DFT results

When AgAu4Zn (space group C2/m) is calculated with r2SCAN meta-GGA, the interband ε2 (0.5 eV) is 63, the interband ε2 (0.75 eV) is 37, the interband ε2 (1 eV) is 18, the interband ε2 (1.25 eV) is 8.7, the interband ε2 (1.5 eV) is 5.2 and the interband ε2 (2 eV) is 2.9.
When tetragonal Y2RuZn4 (space group P4/nmm) is calculated with r2SCAN meta-GGA, the interband ε2 (0.5 eV) is 15, the interband ε2 (0.75 eV) is 23, the interband ε2 (1 eV) is 40, the interband ε2 (1.25 eV) is 30, the interband ε2 (1.5 eV) is 27 and the interband ε2 (2 eV) is 29.
We ran r2SCAN meta-GGA on YTh2B6C3 (space group P6/mmm) and found that its interband ε2 (0.5 eV) is 14, its interband ε2 (0.75 eV) is 19, its interband ε2 (1 eV) is 21, its interband ε2 (1.25 eV) is 19, its interband ε2 (1.5 eV) is 15 and its interband ε2 (2 eV) is 13.
When tetragonal YPd5Al (space group P4/mmm) is calculated with r2SCAN meta-GGA, the interband ε2 (0.5 eV) is 14, the interband ε2 (0.75 eV) is 31, the interband ε2 (1 eV) is 24, the interband ε2 (1.25 eV) is 12, the interband ε2 (1.5 eV) is 11 and the interband ε2 (2 eV) is 22.
We ran r2SCAN meta-GGA on Mg2Ir3Sn2 (space group R-3m) and found that its interband ε2 (3 eV) is 8.6 and its interband ε2 (5 eV) is 6.9.
We ran r2SCAN meta-GGA on rock-salt GeS (space group Fm-3m) and found that its interband ε2 (0.5 eV) is 8.4, its interband ε2 (0.75 eV) is 14, its interband ε2 (1 eV) is 19, its interband ε2 (1.25 eV) is 25, its interband ε2 (1.5 eV) is 35 and its interband ε2 (2 eV) is 40.
When orthorhombic La2IrAgGe4 (space group Amm2) is calculated with r2SCAN meta-GGA, the interband ε2 (0.5 eV) is 54, the interband ε2 (0.75 eV) is 52, the interband ε2 (1 eV) is 33, the interband ε2 (1.25 eV) is 24, the interband ε2 (1.5 eV) is 21 and the interband ε2 (2 eV) is 16.
We ran r2SCAN meta-GGA on tetragonal Sc5Ir4In (space group P4/mmm) and found that its interband ε2 (0.5 eV) is 42, its interband ε2 (0.75 eV) is 51, its interband ε2 (1 eV) is 57, its interband ε2 (1.25 eV) is 47, its interband ε2 (1.5 eV) is 29 and its interband ε2 (2 eV) is 13.
We ran r2SCAN meta-GGA on Ti2Pd3Cu4 (space group C2/m) and found that its interband ε2 (3 eV) is 22 and its interband ε2 (5 eV) is 6.8.
We ran r2SCAN meta-GGA on Mn2FeSi (space group F-43m) and found that its interband ε2 (3 eV) is 25 and its interband ε2 (5 eV) is 9.8.
We ran r2SCAN meta-GGA on tetragonal Mg3WIr4 (space group P4/mmm) and found that its interband ε2 (3 eV) is 21 and its interband ε2 (5 eV) is 8.8.
We ran r2SCAN meta-GGA on orthorhombic Ni6Cu5As (space group Immm) and found that its interband ε2 (3 eV) is 10 and its interband ε2 (5 eV) is 6.8.
When monoclinic Ni2PdSi2 (space group C2/m) is calculated with r2SCAN meta-GGA, the interband ε2 (0.5 eV) is 43, the interband ε2 (0.75 eV) is 42, the interband ε2 (1 eV) is 41, the interband ε2 (1.25 eV) is 29, the interband ε2 (1.5 eV) is 22 and the interband ε2 (2 eV) is 20.
We ran r2SCAN meta-GGA on orthorhombic Sc2VRu3 (space group Cmmm) and found that its interband ε2 (3 eV) is 21 and its interband ε2 (5 eV) is 14.
We ran r2SCAN meta-GGA on orthorhombic LuOsB2 (space group Pnma) and found that its interband ε2 (3 eV) is 13 and its interband ε2 (5 eV) is 10.
When rhombohedral Sr2MgPtO6 (space group R-3) is calculated with r2SCAN meta-GGA, the interband ε2 (3 eV) is 0.19 and the interband ε2 (5 eV) is 4.1.